Relaxed structures from a DFT study of a Si vacancy near the interface of pseudomorphic Si0.5Ge0.5 on Si(001)

They can include metastable forms and reference structures, such as a clean host or a free molecule. Learned potentials proposed many of the starting structures, and made any amorphous part.

A periodic cell (Ge60Si179, charge -4), relaxed in r2SCAN:
239
Lattice="12.174 0 0 0 12.174 0 0 0 33.1968" pbc="T T T"
Si 6.665 4.299 0.649
Ge 7.902 0.622 0.677
Si 11.58 1.844 0.663
Si 3.04 3.055 0.707
Ge 10.332 5.503 0.651
Ge 1.82 6.7 0.702
Si 5.45 7.999 0.666
Ge 9.109 9.19 0.689
Ge 0.62 10.336 0.686
Si 4.262 11.6 0.71
Ge 6.06 6.138 2.035
Ge 0.02 0.045 2.102
Si 3.646 1.237 2.096
Ge 7.239 2.481 2.091
Ge 10.985 3.655 2.087
Si 2.402 4.84 2.098
Ge 9.775 7.343 2.122
Si 1.219 8.523 2.119
Si 4.887 9.789 2.086
Si 8.474 10.986 2.118
Si 1.861 0.635 3.505
Si 5.439 1.809 3.505
Ge 9.117 3.06 3.512
Si 0.618 4.275 3.51
Ge 4.22 5.492 3.49
Ge 7.887 6.748 3.517
Si 11.629 7.896 3.513
Ge 3.053 9.169 3.504
Si 6.679 10.38 3.503
Ge 10.315 11.574 3.501
Si 6.077 0.014 4.893
Ge 1.215 2.442 4.936
Ge 4.856 3.632 4.937
Si 0.017 6.077 4.88
Si 3.641 7.319 4.896
Si 7.281 8.579 4.893
Ge 10.989 9.715 4.903
Si 2.464 11.021 4.9
Ge 9.719 1.226 4.986
Ge 8.487 4.888 4.96
Si 7.848 0.62 6.327
Ge 10.39 5.485 6.347
Ge 1.84 6.664 6.309
Ge 5.471 7.909 6.289
Ge 9.12 9.095 6.324
Ge 0.646 10.427 6.333
Si 4.269 11.605 6.275
Si 11.572 1.822 6.376
Si 3.031 3.061 6.363
Si 6.682 4.224 6.355
Ge 3.655 1.218 7.746
Si 7.26 2.415 7.716
Si 10.987 3.63 7.728
Ge 1.202 8.525 7.741
Ge 4.853 9.782 7.704
Ge 8.551 10.992 7.728
Si 0.007 0.041 7.789
Si 2.461 4.852 7.75
Ge 6.082 6.053 7.758
Si 9.718 7.282 7.764
Si 5.486 1.86 9.149
Ge 9.129 3.009 9.081
Si 7.926 6.685 9.132
Si 10.386 11.541 9.15
Si 1.821 0.615 9.169
Ge 0.628 4.233 9.163
Si 4.245 5.436 9.157
Ge 11.529 7.896 9.191
Ge 3.038 9.146 9.186
Ge 6.704 10.361 9.159
Si 4.838 3.631 10.543
Ge 8.521 4.859 10.53
Si 2.405 10.988 10.548
Ge 6.111 0.056 10.585
Ge 9.741 1.174 10.56
Si 1.267 2.407 10.58
Si 0.04 6.067 10.576
Ge 3.665 7.253 10.593
Ge 7.318 8.485 10.579
Si 10.919 9.743 10.567
Si 7.941 0.602 12.023
Ge 11.61 1.789 11.985
Si 3.058 3.032 11.97
Ge 6.675 4.202 11.969
Ge 10.382 5.469 11.965
Si 1.83 6.618 11.984
Si 5.498 7.864 11.986
Si 9.133 9.162 11.978
Ge 0.593 10.342 11.956
Ge 4.221 11.588 11.965
Si 3.655 1.242 13.369
Si 7.342 2.402 13.393
Ge 10.971 3.629 13.438
Si 2.445 4.824 13.383
Ge 6.068 6.053 13.431
Ge 9.699 7.313 13.388
Ge 1.223 8.457 13.368
Ge 4.896 9.708 13.354
Si 8.567 10.96 13.371
Si 12.164 12.133 13.404
Ge 1.837 0.595 14.761
Ge 5.494 1.803 14.795
Si 9.108 3.032 14.801
Si 0.659 4.241 14.792
Si 4.229 5.412 14.817
Si 7.919 6.627 14.82
Ge 11.548 7.904 14.841
Ge 3.078 9.052 14.812
Ge 6.745 10.352 14.789
Si 10.365 11.528 14.777
Ge 9.733 1.187 16.187
Ge 1.25 2.435 16.236
Si 4.886 3.632 16.213
Si 8.521 4.819 16.206
Ge 0.01 6.014 16.242
Si 3.667 7.214 16.208
Ge 7.326 8.463 16.215
Si 10.948 9.753 16.214
Ge 2.454 10.929 16.218
Si 6.1 12.151 16.221
Si 7.904 0.562 17.604
Si 11.567 1.803 17.6
Si 3.123 3.002 17.632
Si 6.711 4.204 17.594
Si 10.319 5.383 17.624
Si 1.867 6.657 17.604
Si 5.462 7.851 17.586
Si 9.161 9.107 17.605
Si 0.594 10.326 17.587
Si 4.301 11.541 17.598
Si 6.1 6.036 18.945
Si 9.749 7.251 18.945
Si 1.223 8.491 18.934
Si 4.877 9.696 18.931
Si 0.007 12.155 18.94
Si 3.738 1.168 19.013
Si 7.322 2.375 18.995
Si 10.919 3.559 19.023
Si 2.466 4.83 18.966
Si 8.527 10.919 18.971
Si 1.842 0.592 20.291
Si 0.615 4.232 20.301
Si 4.295 5.422 20.333
Si 7.923 6.629 20.312
Si 11.577 7.88 20.294
Si 3.046 9.111 20.295
Si 6.682 10.298 20.313
Si 10.368 11.558 20.313
Si 5.583 1.691 20.438
Si 9.123 2.871 20.446
Si 7.337 8.48 21.645
Si 10.933 9.707 21.633
Si 1.233 2.42 21.655
Si 4.928 3.586 21.691
Si 8.527 4.795 21.679
Si 0.002 6.066 21.654
Si 3.672 7.28 21.656
Si 2.426 10.942 21.653
Si 9.659 0.99 21.89
Si 6.287 12.028 21.871
Si 11.563 1.84 22.993
Si 3.061 3.026 23.012
Si 10.32 5.548 23.014
Si 1.826 6.701 23.005
Si 5.504 7.883 23.008
Si 9.029 9.417 22.989
Si 0.575 10.372 22.992
Si 4.27 11.532 22.981
Si 6.761 4.098 23.078
Si 8.222 11.867 23.681
Si 6.115 6.021 24.348
Si 9.678 7.472 24.288
Si 1.197 8.546 24.345
Si 12.165 0.04 24.375
Si 3.683 1.2 24.361
Si 7.41 2.149 24.371
Si 10.932 3.688 24.355
Si 2.438 4.87 24.356
Si 4.87 9.732 24.365
Si 6.772 10.575 25.475
Si 10.151 11.712 25.487
Si 1.835 0.635 25.704
Si 5.501 1.859 25.719
Si 9.102 3.084 25.721
Si 0.59 4.298 25.704
Si 4.262 5.498 25.71
Si 7.908 6.774 25.682
Si 11.511 7.986 25.679
Si 3.026 9.152 25.7
Si 7.299 8.692 26.917
Si 10.854 9.884 26.928
Si 6.059 0.013 27.046
Si 8.516 4.939 27.046
Si 12.147 6.149 27.041
Si 9.752 1.26 27.05
Si 1.212 2.469 27.061
Si 4.863 3.678 27.065
Si 3.642 7.336 27.052
Si 2.422 10.985 27.06
Si 5.499 8.001 28.339
Si 0.537 10.411 28.346
Si 7.899 0.649 28.389
Si 11.56 1.864 28.424
Si 3.035 3.085 28.423
Si 6.694 4.309 28.41
Si 10.337 5.526 28.416
Si 1.807 6.743 28.408
Si 9.102 9.202 28.355
Si 4.246 11.596 28.421
Si 6.08 6.159 29.732
Si 9.713 7.371 29.741
Si 1.176 8.591 29.735
Si 0 0.038 29.774
Si 3.637 1.251 29.779
Si 7.294 2.466 29.767
Si 10.952 3.695 29.778
Si 2.421 4.918 29.775
Si 4.856 9.767 29.76
Si 8.505 11.004 29.759
Si 5.462 1.866 31.137
Si 9.122 3.073 31.131
Si 0.607 4.294 31.141
Si 4.259 5.536 31.123
Si 7.893 6.745 31.116
Si 11.541 7.963 31.109
Si 3.021 9.171 31.113
Si 6.677 10.385 31.122
Si 10.34 11.606 31.121
Si 1.825 0.635 31.152
Si 6.048 0.024 32.49
Si 9.758 1.253 32.496
Si 1.224 2.467 32.513
Si 4.84 3.692 32.5
Si 8.474 4.897 32.471
Si 12.163 6.133 32.461
Si 3.647 7.357 32.49
Si 7.269 8.559 32.488
Si 10.946 9.781 32.474
Si 2.466 10.987 32.507

A periodic cell (Ge60Si179, charge -4), relaxed in r2SCAN:
239
Lattice="12.174 0 0 0 12.174 0 0 0 33.1968" pbc="T T T"
Ge 10.355 5.435 0.644
Ge 7.922 0.566 0.676
Si 11.608 1.785 0.65
Si 3.06 2.992 0.712
Si 6.689 4.232 0.653
Ge 1.838 6.637 0.694
Si 5.479 7.938 0.677
Ge 9.128 9.134 0.686
Ge 0.637 10.283 0.681
Si 4.279 11.546 0.712
Ge 6.086 6.079 2.038
Si 3.661 1.182 2.103
Ge 7.261 2.424 2.098
Ge 11.01 3.597 2.083
Si 2.425 4.788 2.097
Ge 9.794 7.286 2.113
Si 1.233 8.469 2.111
Si 4.902 9.738 2.086
Si 8.489 10.934 2.116
Ge 0.036 12.168 2.099
Si 1.87 0.599 3.507
Si 5.451 1.775 3.509
Ge 9.136 3.026 3.512
Si 0.634 4.242 3.508
Ge 4.236 5.459 3.49
Ge 7.905 6.712 3.517
Si 11.64 7.862 3.508
Ge 3.06 9.133 3.5
Si 6.689 10.348 3.503
Ge 10.325 11.542 3.498
Ge 1.224 2.414 4.936
Ge 4.866 3.604 4.938
Si 0.027 6.048 4.877
Si 3.65 7.291 4.892
Si 7.29 8.55 4.889
Ge 10.997 9.686 4.899
Si 2.471 10.989 4.898
Si 6.085 12.159 4.895
Ge 9.729 1.197 4.987
Ge 8.5 4.858 4.96
Si 7.85 0.612 6.327
Ge 10.395 5.477 6.347
Ge 1.844 6.656 6.307
Ge 5.474 7.901 6.286
Ge 9.122 9.088 6.322
Ge 0.647 10.417 6.331
Si 4.27 11.595 6.274
Si 11.575 1.814 6.377
Si 3.035 3.053 6.362
Si 6.686 4.215 6.354
Ge 3.655 1.215 7.745
Si 7.259 2.411 7.718
Si 10.986 3.626 7.728
Si 2.46 4.848 7.749
Ge 1.202 8.522 7.739
Ge 4.854 9.778 7.702
Ge 8.55 10.989 7.727
Si 0.007 0.039 7.789
Ge 6.08 6.05 7.755
Si 9.715 7.279 7.761
Ge 9.12 3.026 9.082
Si 7.915 6.703 9.128
Si 10.38 11.56 9.148
Si 1.816 0.634 9.169
Si 5.478 1.876 9.151
Ge 0.621 4.249 9.162
Si 4.239 5.452 9.155
Ge 11.521 7.913 9.186
Ge 3.032 9.166 9.185
Ge 6.697 10.38 9.159
Si 4.825 3.652 10.546
Ge 8.502 4.882 10.528
Si 2.401 11.015 10.546
Ge 6.103 0.079 10.588
Ge 9.73 1.196 10.562
Si 1.257 2.43 10.581
Si 0.027 6.089 10.571
Ge 3.655 7.275 10.588
Ge 7.307 8.508 10.576
Si 10.911 9.766 10.561
Ge 0.58 10.386 11.947
Si 7.926 0.648 12.029
Ge 11.593 1.832 11.986
Si 3.041 3.072 11.974
Ge 6.653 4.245 11.975
Ge 10.359 5.514 11.956
Si 1.813 6.658 11.976
Si 5.481 7.906 11.983
Si 9.118 9.207 11.97
Ge 4.209 11.63 11.971
Si 12.148 0.003 13.399
Si 3.642 1.291 13.378
Si 7.324 2.453 13.402
Ge 10.942 3.682 13.43
Si 2.418 4.873 13.383
Ge 6.039 6.104 13.436
Ge 9.681 7.365 13.379
Ge 1.21 8.505 13.354
Ge 4.88 9.75 13.359
Si 8.551 11.005 13.37
Ge 1.814 0.646 14.757
Ge 5.473 1.879 14.811
Si 9.086 3.104 14.809
Si 0.617 4.316 14.783
Si 4.188 5.488 14.823
Si 7.895 6.699 14.809
Ge 11.529 7.981 14.822
Ge 3.053 9.104 14.813
Ge 6.726 10.413 14.79
Si 10.345 11.59 14.774
Si 6.075 0.043 16.22
Ge 9.712 1.252 16.182
Ge 1.205 2.503 16.202
Si 4.859 3.727 16.223
Si 8.505 4.912 16.204
Ge 12.159 6.109 16.228
Si 3.621 7.282 16.238
Ge 7.305 8.528 16.218
Si 10.924 9.818 16.212
Ge 2.425 10.978 16.217
Si 7.88 0.64 17.599
Si 11.545 1.874 17.595
Si 3.055 3.098 17.591
Si 6.689 4.346 17.598
Si 10.297 5.527 17.616
Si 1.801 6.754 17.641
Si 5.439 7.923 17.589
Si 9.138 9.185 17.609
Si 0.564 10.387 17.594
Si 4.271 11.602 17.588
Si 12.155 0.043 18.941
Si 3.649 1.258 18.936
Si 7.293 2.495 18.937
Si 4.85 9.758 18.929
Si 10.93 3.697 18.951
Si 2.421 4.907 18.965
Si 6.109 6.172 19.012
Si 9.719 7.369 18.999
Si 1.133 8.58 19.007
Si 8.501 10.996 18.97
Si 1.82 0.641 20.292
Si 5.473 1.858 20.294
Si 9.111 3.112 20.318
Si 0.577 4.317 20.319
Si 4.258 5.505 20.311
Si 3.022 9.16 20.291
Si 6.663 10.349 20.307
Si 10.35 11.611 20.315
Si 7.908 6.869 20.433
Si 11.464 8.047 20.435
Si 6.108 0.027 21.63
Si 9.7 1.258 21.646
Si 1.195 2.465 21.655
Si 4.872 3.67 21.659
Si 8.512 4.951 21.677
Si 12.12 6.152 21.685
Si 3.632 7.324 21.653
Si 2.44 10.982 21.652
Si 7.378 8.745 21.882
Si 10.754 9.881 21.873
Si 8.011 0.315 22.988
Si 11.538 1.858 23.007
Si 3.043 3.04 23.003
Si 6.727 4.191 23.017
Si 1.808 6.715 23.012
Si 5.478 7.9 22.989
Si 0.598 10.385 22.982
Si 4.292 11.545 22.992
Si 10.284 5.644 23.073
Si 8.827 10.036 23.683
Si 3.672 1.195 24.345
Si 7.369 2.262 24.286
Si 10.928 3.72 24.346
Si 12.172 0.009 24.368
Si 2.434 4.869 24.355
Si 6.112 6.052 24.353
Si 9.638 7.588 24.375
Si 1.186 8.541 24.361
Si 4.879 9.7 24.37
Si 6.896 10.195 25.482
Si 10.277 11.333 25.482
Si 1.845 0.591 25.701
Si 5.536 1.753 25.675
Si 9.141 2.956 25.681
Si 0.609 4.242 25.708
Si 4.282 5.441 25.703
Si 7.947 6.648 25.718
Si 11.547 7.88 25.725
Si 3.038 9.106 25.702
Si 9.75 1.041 26.922
Si 6.191 12.025 26.92
Si 4.902 3.587 27.037
Si 8.53 4.789 27.044
Si 7.297 8.472 27.046
Si 1.23 2.405 27.055
Si 0.012 6.058 27.069
Si 3.659 7.271 27.058
Si 10.988 9.723 27.055
Si 2.453 10.931 27.059
Si 7.939 0.534 28.35
Si 11.551 1.731 28.345
Si 4.34 11.505 28.344
Si 3.07 3.001 28.405
Si 6.712 4.203 28.417
Si 10.354 5.418 28.407
Si 1.842 6.658 28.426
Si 5.489 7.866 28.417
Si 9.143 9.086 28.393
Si 0.633 10.319 28.422
Si 3.698 1.155 29.734
Si 7.323 2.353 29.744
Si 10.964 3.569 29.736
Si 2.464 4.826 29.775
Si 6.092 6.033 29.773
Si 9.741 7.257 29.76
Si 1.238 8.494 29.78
Si 4.884 9.697 29.759
Si 8.537 10.912 29.758
Si 0.03 12.142 29.772
Si 1.871 0.567 31.125
Si 5.493 1.779 31.127
Si 9.143 2.983 31.115
Si 0.626 4.194 31.108
Si 7.914 6.656 31.132
Si 11.572 7.874 31.116
Si 3.068 9.101 31.139
Si 6.705 10.313 31.123
Si 10.369 11.533 31.118
Si 4.277 5.436 31.157
Si 0.017 6.039 32.447
Si 9.782 1.179 32.493
Si 1.262 2.393 32.499
Si 4.868 3.598 32.511
Si 8.499 4.807 32.471
Si 3.686 7.282 32.504
Si 7.291 8.486 32.489
Si 10.968 9.707 32.47
Si 2.487 10.926 32.505
Si 6.071 12.124 32.492

A periodic cell (Ge60Si179, charge -3, net moment 1 μB), relaxed in r2SCAN:
239
Lattice="12.174 0 0 0 12.174 0 0 0 33.1968" pbc="T T T"
Ge 10.353 5.436 0.644
Ge 7.92 0.567 0.677
Si 11.606 1.786 0.651
Si 3.058 2.993 0.713
Si 6.687 4.233 0.654
Ge 1.837 6.638 0.694
Si 5.477 7.938 0.677
Ge 9.125 9.135 0.687
Ge 0.635 10.284 0.682
Si 4.277 11.547 0.712
Ge 6.085 6.08 2.039
Si 3.66 1.183 2.103
Ge 7.26 2.425 2.098
Ge 11.009 3.599 2.083
Si 2.424 4.79 2.097
Ge 9.793 7.287 2.112
Si 1.232 8.469 2.109
Si 4.9 9.739 2.087
Si 8.488 10.935 2.116
Ge 0.033 12.169 2.099
Si 1.868 0.598 3.507
Si 5.45 1.776 3.51
Ge 9.135 3.026 3.511
Si 0.633 4.242 3.509
Ge 4.235 5.46 3.49
Ge 7.905 6.713 3.517
Si 11.639 7.862 3.507
Ge 3.059 9.132 3.499
Si 6.687 10.348 3.503
Ge 10.323 11.542 3.499
Ge 1.225 2.415 4.937
Ge 4.865 3.606 4.938
Si 0.027 6.05 4.879
Si 3.65 7.292 4.894
Si 7.29 8.55 4.89
Ge 10.996 9.687 4.899
Si 2.469 10.989 4.899
Si 6.084 12.159 4.896
Ge 9.728 1.198 4.987
Ge 8.501 4.859 4.959
Si 7.85 0.613 6.327
Ge 10.395 5.476 6.346
Ge 1.844 6.656 6.308
Ge 5.474 7.901 6.287
Ge 9.122 9.087 6.321
Ge 0.645 10.416 6.332
Si 4.267 11.594 6.275
Si 11.575 1.814 6.375
Si 3.035 3.053 6.362
Si 6.686 4.215 6.352
Ge 3.655 1.215 7.746
Si 7.26 2.413 7.719
Si 10.987 3.626 7.728
Si 2.461 4.849 7.749
Ge 1.203 8.523 7.739
Ge 4.853 9.778 7.702
Ge 8.55 10.988 7.726
Si 0.007 0.039 7.787
Ge 6.081 6.05 7.754
Si 9.717 7.279 7.76
Ge 9.121 3.026 9.084
Si 7.917 6.702 9.128
Si 10.378 11.559 9.147
Si 1.816 0.632 9.168
Si 5.479 1.874 9.152
Ge 0.623 4.248 9.162
Si 4.241 5.451 9.155
Ge 11.522 7.912 9.185
Ge 3.032 9.164 9.185
Ge 6.697 10.379 9.158
Si 4.827 3.652 10.546
Ge 8.505 4.882 10.528
Si 2.402 11.014 10.547
Ge 6.104 0.077 10.588
Ge 9.731 1.196 10.561
Si 1.258 2.429 10.582
Si 0.028 6.088 10.57
Ge 3.657 7.275 10.588
Ge 7.309 8.508 10.574
Si 10.912 9.766 10.561
Ge 0.581 10.385 11.947
Si 7.927 0.646 12.027
Ge 11.593 1.83 11.985
Si 3.042 3.07 11.974
Ge 6.654 4.245 11.974
Ge 10.361 5.513 11.956
Si 1.814 6.657 11.976
Si 5.484 7.905 11.982
Si 9.119 9.205 11.969
Ge 4.21 11.628 11.971
Si 12.149 0.002 13.399
Si 3.643 1.289 13.378
Si 7.325 2.453 13.401
Ge 10.945 3.681 13.429
Si 2.421 4.873 13.382
Ge 6.042 6.105 13.436
Ge 9.684 7.364 13.378
Ge 1.211 8.505 13.354
Ge 4.881 9.749 13.358
Si 8.552 11.004 13.37
Ge 1.815 0.645 14.758
Ge 5.474 1.877 14.81
Si 9.088 3.102 14.809
Si 0.619 4.315 14.783
Si 4.19 5.487 14.823
Si 7.897 6.699 14.809
Ge 11.531 7.98 14.821
Ge 3.054 9.103 14.812
Ge 6.727 10.412 14.79
Si 10.346 11.588 14.775
Si 6.077 0.041 16.219
Ge 9.714 1.251 16.182
Ge 1.207 2.502 16.203
Si 4.861 3.726 16.222
Si 8.507 4.912 16.204
Ge 12.162 6.109 16.227
Si 3.623 7.282 16.238
Ge 7.307 8.527 16.218
Si 10.926 9.817 16.211
Ge 2.427 10.977 16.216
Si 7.882 0.639 17.598
Si 11.546 1.873 17.595
Si 3.057 3.097 17.591
Si 6.69 4.345 17.597
Si 10.3 5.525 17.614
Si 1.802 6.753 17.641
Si 5.441 7.922 17.588
Si 9.14 9.184 17.608
Si 0.567 10.385 17.593
Si 4.273 11.601 17.588
Si 12.157 0.042 18.94
Si 3.651 1.257 18.936
Si 7.294 2.494 18.937
Si 4.852 9.758 18.929
Si 10.931 3.696 18.951
Si 2.423 4.907 18.965
Si 6.11 6.171 19.011
Si 9.721 7.369 18.999
Si 1.134 8.58 19.007
Si 8.503 10.995 18.97
Si 1.821 0.64 20.291
Si 5.474 1.857 20.295
Si 9.112 3.112 20.318
Si 0.578 4.316 20.319
Si 4.259 5.505 20.311
Si 3.024 9.159 20.291
Si 6.665 10.348 20.307
Si 10.351 11.611 20.314
Si 7.909 6.868 20.433
Si 11.465 8.047 20.436
Si 6.108 0.026 21.63
Si 9.7 1.257 21.645
Si 1.196 2.465 21.654
Si 4.873 3.67 21.659
Si 8.512 4.951 21.677
Si 12.121 6.151 21.684
Si 3.634 7.324 21.653
Si 2.441 10.982 21.651
Si 7.38 8.744 21.881
Si 10.755 9.881 21.872
Si 8.012 0.314 22.987
Si 11.537 1.858 23.006
Si 3.043 3.04 23.003
Si 6.727 4.191 23.017
Si 1.809 6.715 23.012
Si 5.479 7.9 22.989
Si 0.599 10.385 22.982
Si 4.292 11.545 22.992
Si 10.284 5.645 23.072
Si 8.827 10.036 23.682
Si 3.671 1.195 24.345
Si 7.369 2.261 24.286
Si 10.928 3.72 24.346
Si 12.171 0.009 24.367
Si 2.434 4.87 24.356
Si 6.112 6.052 24.354
Si 9.638 7.589 24.375
Si 1.186 8.541 24.361
Si 4.878 9.7 24.37
Si 6.895 10.196 25.482
Si 10.275 11.333 25.482
Si 1.844 0.591 25.701
Si 5.535 1.753 25.675
Si 9.14 2.957 25.681
Si 0.608 4.242 25.708
Si 4.282 5.442 25.703
Si 7.946 6.65 25.719
Si 11.546 7.881 25.725
Si 3.037 9.107 25.701
Si 9.748 1.042 26.923
Si 6.19 12.026 26.92
Si 4.901 3.588 27.037
Si 8.529 4.79 27.044
Si 7.295 8.473 27.047
Si 1.228 2.406 27.055
Si 0.01 6.059 27.069
Si 3.658 7.272 27.058
Si 10.986 9.725 27.055
Si 2.451 10.931 27.059
Si 11.549 1.731 28.346
Si 4.338 11.506 28.344
Si 7.937 0.535 28.351
Si 3.069 3.002 28.405
Si 6.71 4.204 28.417
Si 10.352 5.42 28.408
Si 1.84 6.659 28.426
Si 5.487 7.867 28.418
Si 9.141 9.088 28.393
Si 0.63 10.32 28.423
Si 3.697 1.156 29.733
Si 7.321 2.355 29.746
Si 10.963 3.57 29.736
Si 2.462 4.827 29.775
Si 6.09 6.034 29.773
Si 9.739 7.259 29.761
Si 1.236 8.495 29.78
Si 4.882 9.698 29.76
Si 8.536 10.913 29.759
Si 0.028 12.143 29.772
Si 1.87 0.568 31.125
Si 5.49 1.78 31.128
Si 9.141 2.984 31.115
Si 0.625 4.195 31.108
Si 7.912 6.657 31.132
Si 11.569 7.876 31.117
Si 3.066 9.102 31.139
Si 6.702 10.313 31.123
Si 10.367 11.534 31.119
Si 4.275 5.438 31.156
Si 0.015 6.04 32.448
Si 9.78 1.181 32.494
Si 1.26 2.393 32.499
Si 4.866 3.6 32.512
Si 8.498 4.809 32.471
Si 3.684 7.284 32.504
Si 7.29 8.488 32.489
Si 10.966 9.708 32.472
Si 2.485 10.927 32.506
Si 6.07 12.126 32.493
